Computed values

crystal; space group; method; DOS within ~0.2 eV of EF [states/eV per atom]
monoclinic TaPtSe4; P2/m; LDA (VWN); 0.553